Simulation summary

When interstitial H next to interstitial O in alpha-quartz SiO2 in P3221 (charge +1, C1 symmetry, local vibrational mode: the highest of 3, mainly a stretch of O-H) is calculated with r²SCAN, the share of the mode's kinetic energy (on the defect's H) is 0.93, the share of the mode's kinetic energy (on the defect's O) is 0.07 and the angle of the motion from the c axis (for the defect's H) is 58 degrees.

When the reaction SiCl(CH3)2* → Si(CH3)2* + Cl* on Cu(111) is calculated with r2SCAN+rVV10//rev-vdW-DF2 (remark: not checked against measurements), the reaction energy (each species adsorbed separately) is 0.01 eV.

We ran r2SCAN+rVV10 on a C atom (in C3H9Si; bonded to 3 H and Si; C-Si 1.86 Å) of the adsorbed product of the step SiMe3(NMe2) → SiMe3* + NMe2* on bare β-Si3N4(0001) (coverage 0.67 per nm²) (remark: the surface is metastable, as it has a lower form; the product may have lower forms) and found that its shortest bond length C-H is 1.08 Å, its longest bond length C-H is 1.10 Å and its height above the adsorbate-free surface's top heavy atom is 1.7 Å.

When the gas-phase reaction AsEt3 + NH3 → AsEt2(NH2) + C2H6 is calculated with r2SCAN-D4//PBE0-D3(BJ) (remark: not checked against measurements; the barrier from the reactants' complex may be much higher), the activation enthalpy at 298 K (one step, from separated reactants) is 242.1 kJ/mol.

We ran PBE0-D3(BJ)//ωB97X-D3(BJ) on ion-pair dissociation of gaseous Hf(SH) into Hf⁺ and SH⁻ by electron impact (remark: not checked against measurements; an atom's spin-orbit lowering may be too small; the neutral has a lower form) and found that its thermochemical threshold energy at 0 K is 8.17 eV.

We ran ωB97M-V/SMD//B3LYP-D4 with 12 explicit outer waters and a learned potential's vibrations on the aqueous conversion of [Ba(HO2)(H2O)8]⁺ (capped square antiprismatic, singlet, ligand bound by 1 O, protonated at O) to [Ba(HO2)(H2O)6]⁺ (dodecahedral, singlet, ligand bound by 1 O and 1 OH, protonated at coordinated O) (balanced by liquid water; ligand, in any protonation state: peroxide) (remark: not checked against measurements; unsure by about 10 kJ/mol) and found that its standard Gibbs energy change at 25 °C is 10.0 kJ/mol.

When orthorhombic intermetallic K3Au5In in No. 74 (r²SCAN meta-GGA geometry, axes labelled b, c, a from longest to shortest) is calculated with r2SCAN+SOC, the ballistic conductance per area (across the (111) plane) is 0.206 ×10¹⁵ S/m².

When an isolated system of one neutral krypton atom and one neutral hafnium atom (energies in the center-of-mass system, collision at zero impact parameter, lowest state found) is calculated with scalar-relativistic PBE0 (remark: not checked against measurements), the distance of closest approach (at 300 eV) is 0.925 Å, the distance of closest approach (at 1000 eV) is 0.680 Å and the distance of closest approach (at 3000 eV) is 0.503 Å.

We ran LDA on r2SCAN+rVV10 geometries on N impurity replacing O at the 180° DW on (100) in the polar o-phase (Pca2_1) of HfO2 (unflipped tetragonal distortion, zero polar-layer shift across the wall, q = -1, defect at x = 0.25, y = 0.25, z = 0.25 of the nonpolar parent cell, 4-fold O site, areal density 1/(51 Å²) on the wall, wall migration with oxygen remaining in the same tetrahedral hole) (remark: not checked against measurements; the fixed cell favours places midway through a step; depends on the cell's width; uncorrected for its images' field, which can attract the wall) and found that its barrier for the wall to step through the defect (easier direction) is 0.364 eV, its barrier for the wall to step through the defect (harder direction) is 0.382 eV, its highest overall climb for the wall to pass the defect (easier direction) is 0.415 eV and its highest overall climb for the wall to pass the defect (harder direction) is 0.454 eV.

When the gas-phase dissociative electron attachment e⁻ + HfCp(NH2)2 → HfCp(NH2)⁻ + NH2 is calculated with B2GP-PLYP-D3(BJ)//ωB97X-D3(BJ) (remark: not checked against measurements; spin-contaminated), the thermochemical threshold energy at 0 K is 4.19 eV.

We ran r2SCAN+rVV10 on a fluorine-terminated MgO(111) slab with 13.1 bridging F per nm², modified by substituting 2 F for each of 4.4 O atoms per nm² (simulation cell with a 0.92 nm² cross-section parallel to the surface) (remark: a rebuilt layer, which a real surface needn't reach; from a provisional projection) and found that its mean ICOHP of the intact back bonds to F, O before the modification (surface Mg bonded to 1 F of the added atoms) is -1.35 eV and its mean ICOHP of the intact back bonds to F, O after the modification (surface Mg bonded to 1 F of the added atoms) is -1.36 eV.

We ran r2SCAN+rVV10 with its own Born charges and ε∞ on Ruddlesden-Popper Sr3Ti2O7 with 2 Ti replaced by Zr per 2 formula units (lowest arrangement found, stress-free, space group P21/m, the ideal Ruddlesden-Popper cell's axes a ≤ b, single domain at 0 K and fixed strain) (remark: this method missed its lab check; functionals disagree on whether it's polar; its symmetry isn't settled) and found that its static permittivity along a is 54.6, its static permittivity along b is 54.6 and its static permittivity along c is 21.8.

We ran ωB97X-D3(BJ) on gaseous RuH(Me-amd)2(OH)(CO) (Me-amd: N,N'-dimethylacetamidinate) and found that its dipole moment is 2.19 D.

We ran PBE0-D3(BJ)/SMD//B3LYP-D4 on Si(OSiH3)3-GeH3 + HF2⁻(aq) (Si–Ge cleavage, cluster model of SiGe under native oxide) (3 added explicit waters, c(etchant) = 1 mol/L, along the associative path) (remark: this method missed its lab check) and found that its Gibbs energy of the product complex relative to the separated reactants (25 °C) is -67.1 kJ/mol.

When the acid ionization [TaF2(OH)3(H2O)](aq) ⇌ H⁺(aq) + [TaF2(OH)4]⁻(aq) is calculated with ωB97M-V/SMD//B3LYP-D4 with 12 explicit outer waters (remark: this method missed its lab check; the method's mean absolute error on like measurements is 1.6 log units), the pKa at 25 °C is 5.5 and the standard Gibbs energy of reaction at 25 °C is 31.3 kJ/mol.

We ran harmonic transition-state theory on rev-vdW-DF2 on the reaction Al(N(CH3)2)(iPr-amd)* → Al(iPr-amd)* + N(CH3)2* on Al/Co-terminated CoAl(110) (iPr-amd: N,N'-diisopropylacetamidinate) (remark: this method missed its lab check on barriers) and found that its log10 of the forward rate constant in s⁻¹ (200 °C) is 5.9, its log10 of the forward rate constant in s⁻¹ (300 °C) is 7.1, its log10 of the forward rate constant in s⁻¹ (400 °C) is 7.9 and its log10 of the backward rate constant in s⁻¹ (300 °C, per site at unit coverages) is 6.7.

When the reaction N2H4* → 2 NH2* on Mo(110) precovered with 7.1 NH per nm² (1.12 nm² cell) is calculated with harmonic transition-state theory on rev-vdW-DF2 (remark: this method missed its lab check on clean surfaces' barriers; the layer has a lower arrangement that the search missed; the search may have missed a lower arrangement of the layer; any barrier to entering the layer is left out), the log10 of the reaction probability per collision from the gas (300 °C, if the layer doesn't block it) is 0.0.

When the gas-phase ion-pair formation e⁻ + Co(allyl)(CO) → Co(allyl)⁻ + CO⁺ + e⁻ is calculated with r2SCAN-D4//ωB97X-D3(BJ) (remark: not checked against measurements; the double hybrid and the other functionals disagree; a ground state's spin is unsure), the thermochemical threshold energy at 0 K is 15.38 eV.

We ran binary-encounter-Bethe (BEB) theory on Hartree-Fock orbitals with an ωB97M-V threshold on gaseous nBu (name: butyl radical) (remark: not checked against measurements) and found that its total electron-impact ionization cross section at 10 eV is 0.197 Å², its total electron-impact ionization cross section at 12 eV is 0.404 Å², its total electron-impact ionization cross section at 15 eV is 1.19 Å², its total electron-impact ionization cross section at 20 eV is 3.52 Å², its total electron-impact ionization cross section at 30 eV is 7.13 Å² and its total electron-impact ionization cross section at 50 eV is 10.2 Å².

We ran r²SCAN on substitutional O on the N site in wurtzite GaN in No. 186 (q = +1) and found that its Bader charge of Ga (mean over 4 atoms 2.0 Å from the defect's centre) is 1.65 e and its Bader charge of N (mean over 11 atoms 3.2 Å from the defect's centre) is -1.61 e.

When the Σ21 (4-21)[11-2] symmetric tilt grain boundary in CsCl-type RuAl is calculated with RPBE (remark: not checked against measurements), the grain boundary energy is 1.518 J/m².

We ran PBEsol on the P21/c monoclinic phase of HfO2 with Bi dopants at 12.5% of cation sites and charge-neutralizing O vacancies at 3.12% of sites (relaxed lattice parameters and positions (zero stress), one Hf28Bi4O62 SQS, no configurational averaging) and found that its mean static permittivity (at fixed strain) is 20.4, its lowest principal static permittivity (at fixed strain) is 17.0, its middle principal static permittivity (at fixed strain) is 20.5 and its highest principal static permittivity (at fixed strain) is 23.6.

When an isolated system of one neutral beryllium atom and one neutral rubidium atom (lowest state found, referenced to the free atoms) is calculated with scalar-relativistic r2SCAN (remark: not checked against measurements), the interaction energy (1.4 Å apart) is 10.36 eV, the interaction energy (1.5 Å apart) is 7.639 eV, the interaction energy (1.6 Å apart) is 5.826 eV, the interaction energy (1.8 Å apart) is 3.758 eV, the interaction energy (2 Å apart) is 2.394 eV and the interaction energy (2.2 Å apart) is 1.425 eV.

When surface-bound SiCl on the (111) facet of nickel (0.85 nm² of surface per periodic cell) is calculated with rev-vdW-DF2 (remark: not checked against measurements), the mean formation energy per adsorbate (9.4 per nm², against SiH4(g), HCl(g) and H2(g)) is -2.06 eV and the mean formation energy per adsorbate (10.6 per nm², against SiH4(g), HCl(g) and H2(g)) is -1.89 eV.

We ran HSE06 on substitutional Ni on the Hf site in m-HfO2 (total spin moment of 1 μB in the -1 charge state and 2 μB in the -2 charge state) (remark: the spin is unsure; the host also self-traps holes; such energies were too low in their lab check) and found that its vertical emission energy if radiative (hole capture at charge -2) is 0.40 eV and its vertical photoionization energy (hole release from charge -1) is 2.72 eV.

We ran HSE06 on a Si vacancy near the SiO2/Si(110) interface (2.9 Å into Si from interface 1, 4-fold Si-coordinated site) (remark: one site in one model; one charge is only metastable; a nearby site is lower; a lower state of another sort isn't counted; this method missed its lab check) and found that its vertical level above valence band of Si (charge +1 to 0) is 0.12 eV, its relaxation energy after the vertical transition (charge +1 to 0) is 0.16 eV and its mass-weighted displacement ΔQ between the charge states (+1/0) is 3.1 amu^½ Å.

We ran r2SCAN with a full core hole on an O atom (neighbours In at 2.06 Å (which has 5 O), In at 2.07 Å (6 O), In at 2.12 Å (6 O)) in a-In2O3 (defect-free quenched configuration #4, spectral broadening 1 eV, measured ZnO peak used as the energy calibration standard) (remark: not checked against measurements; a learned potential made the glass) and found that its peak cross-section of the O K-edge absorption (1st of 3 peaks) is 0.92 Mb, its peak cross-section of the O K-edge absorption (2nd of 3 peaks) is 0.89 Mb and its peak cross-section of the O K-edge absorption (3rd of 3 peaks) is 0.29 Mb.

When an adlayer of atomic N on Al-terminated γ-TiAl(110) (1.37 nm² of surface per periodic cell) is calculated with RPBE//rev-vdW-DF2 (remark: not checked against measurements; the surface itself rearranges; lies above a mixture of thinner and denser layers in rev-vdW-DF2), the mean formation energy per adsorbate (6.6 per nm², against N2(g)) is -1.16 eV and the mean formation energy per adsorbate (8.8 per nm², against N2(g)) is -1.10 eV.

When the vapor-phase ligand metathesis of AlH(CH3)2 with Si2H6 giving AlH2(CH3) and CH3SiH2SiH3 is calculated with ωB97X-D3(BJ), the Al-H distance (new bond in the first product) is 1.59 Å, the Al-H Mayer bond order (new bond in the first product) is 0.95, the Hirshfeld charge on the Al in the first product is 0.52 e, the Si-C distance (new bond in the second product) is 1.88 Å, the Si-C Mayer bond order (new bond in the second product) is 1.11 and the Hirshfeld charge on the Si at the reaction site in the second product is 0.23 e.

We ran LAK on r2SCAN geometries on a Zn atom (neighbours O at 1.92, 1.96, 2.05 and 2.11 Å; H at 2.23 Å; nearest metal Zn at 2.97 Å; 2.23 Å from the defect) at interstitial H (charge 0; as H on metal; nearest metals Zn at 1.7 Å, Zn at 2.2 Å, Zn at 2.6 Å, In at 2.6 Å and Zn at 2.6 Å) in a-In-Zn-O (cation ratio In:Zn = 1:5) (remark: a learned potential made the glass; this form is never the stable one in HSE06) and found that its net s spin on the atom (in its PAW sphere) is -0.004 electrons, its net p spin on the atom (in its PAW sphere) is -0.004 electrons and its net d spin on the atom (in its PAW sphere) is 0.009 electrons.

When a surface Ni atom (bonded to 4 Si, and to C and Al of the adsorbate; 0.2 Å above the adsorbate-free surface's top heavy atom) beside reacted AlEt3 (split into C4H10Al (on Ni) and C2H5 (on Si)) on clean NiSi(010) slab (Miller indices referred to the Pnma cell with b shortest) (coverage 0.89 × 10¹⁴ cm⁻²) is calculated with r2SCAN ΔSCF on r2SCAN+rVV10 geometries (remark: its lab check passed, but had no case like this; the thin slab distorts; the surface is metastable, as it has a lower form; its calibration, in a metal, may not carry over; other products may be lower), the core-level Ni 2p3/2 binding energy (from the Fermi level, calibrated to one measured line) is 853.21 eV.

We ran r²SCAN on a Zn atom (bonded to 4 O; 1.96 Å from the defect) at an O vacancy holding one H (charge +1; as H on metal; the missing O was bonded to 1 In and 3 Zn; nearest metals Zn at 2.0 Å, Zn at 2.1 Å, Zn at 2.4 Å, In at 2.5 Å and In at 3.0 Å) in amorphous 3:1:1 indium-gallium-zinc oxide (remark: such values missed their lab check; a learned potential made the glass) and found that its quadrupole coupling C_Q of ⁶⁷Zn is 27.5 MHz and its field-gradient asymmetry η is 0.44.